Simulation summary

single interstitial Sn atom in a-LaAlO3, charge +3, Fermi level at mid-gap, mean over cells' lowest sites | PBEsol on r2SCAN geometries (remark: not checked against measurements; a learned potential made the glass) | solution energy relative to bulk Sn 1.64 eV | E_sol vs. isolated Sn atom -1.93 eV
single interstitial Ti atom in a-Ti38B25N37, relaxed from the largest voids, mean over sites | RPBE on r2SCAN geometries (remark: not checked against measurements; a learned potential made the glass; the glass settled further at some sites) | solution energy relative to bulk Ti -1.41 eV
hexagonal Ta2AlC [No. 194], iron interstitial | RPBE on r2SCAN geometries (remark: not checked against measurements) | solution energy of Fe relative to bulk Fe 1.57 eV
tetragonal MoSi2 [No. 139], molybdenum-site beryllium | PBEsol on r2SCAN geometries (remark: not checked against measurements; may not be converged with the cell's size) | solution energy of Be relative to bulk Be and bulk Mo 3.87 eV
cubic WN [No. 221], tungsten-site tantalum, rich limits set by the pure elements or spontaneous vacancies, ignoring other compounds | PBEsol on r2SCAN geometries (remark: not checked against measurements) | solution energy of Ta under W-rich conditions, relative to bulk Ta -0.95 eV | solution energy of Ta under N-rich conditions, relative to bulk Ta -2.05 eV
cubic Mo3Al [No. 223], aluminum-site nickel, rich limits set by the pure elements or spontaneous vacancies, ignoring other compounds | r2SCAN (remark: not checked against measurements) | solution energy of Ni under Mo-rich conditions, relative to bulk Ni 0.28 eV | solution energy of Ni under Al-rich conditions, relative to bulk Ni 1.31 eV
hexagonal Ru [No. 194], substitutional beryllium | RPBE on r2SCAN geometries (remark: not checked against measurements) | solution energy of Be relative to bulk Be 0.42 eV
non-crystalline ZrSiO4, one N2 molecule, at one cell's lowest site, centred 2.47 Å from the nearest atom of the undisturbed glass, closest contact N to O 2.62 Å | r2SCAN on r2SCAN+rVV10 geometries (remark: not checked against measurements; a learned potential made the glass) | insertion energy (from the gas phase, negative when bound) 0.50 eV
cubic AuAl2 [No. 225], aluminum-site rhenium, rich limits set by the pure elements or spontaneous vacancies, ignoring other compounds | RPBE on r2SCAN geometries (remark: not checked against measurements; a moment differs between the k-meshes) | solution energy of Re under Au-rich conditions, relative to bulk Re 2.67 eV | solution energy of Re under Al-rich conditions, relative to bulk Re 3.30 eV
tetragonal Ta4N5 [No. 87], tantalum-site rhodium, rich limits set by the pure elements or spontaneous vacancies, ignoring other compounds | optB86b-vdW on r2SCAN geometries (remark: not checked against measurements) | solution energy of Rh under Ta-rich conditions, relative to bulk Rh 4.78 eV | solution energy of Rh under N-rich conditions, relative to bulk Rh 2.22 eV
cubic Mo3Si [No. 223], molybdenum-site indium | r2SCAN (remark: not checked against measurements) | solution energy of In relative to bulk In and bulk Mo 3.27 eV
one extra Bi atom in porous carbon-doped silicon oxide (SiCOH) with two methyl groups for each three Si, charge -1, Fermi level at mid-gap, mean over cells' lowest sites | HSE06 on r2SCAN geometries (remark: not checked against measurements; the glass is a bond-switching model) | E_sol vs. isolated Bi atom 2.18 eV
tetragonal TiAl3 [No. 139], phosphorus interstitial, most stable site, P next to 5 Al and 4 Ti, host Al displaced off the lattice sites, P taken from P2 gas | r2SCAN (remark: not checked against measurements) | heat of solution without zero-point correction 0.47 eV | ZPE-corrected solution energy 0.50 eV
hexagonal TaB2 [No. 191], boron-site silicon | RPBE on r2SCAN geometries (remark: not checked against measurements) | solution energy of Si relative to bulk Si and bulk B 3.56 eV
hexagonal NbSi2 [No. 180], carbon interstitial, most stable site, C next to 4 Si, C taken from CH4 with release of H2 | PBEsol on rescaled r2SCAN geometries (remark: not checked against measurements) | heat of solution without zero-point correction 4.07 eV | E_sol incl. r2SCAN ZPE 3.50 eV
hexagonal ZrB2 [No. 191], zirconium-site silver | r2SCAN (remark: not checked against measurements; may not be converged with the cell's size) | solution energy of Ag relative to bulk Ag and bulk Zr 5.96 eV